Calculated properties

formula  symmetry  case  theory  temperature of the first symmetry change of the time-averaged structure in molecular dynamics with a universal interatomic potential [K]
TlTaWO6  Ima2  temperature: 1200  PET-MAD, by heating in classical dynamics  938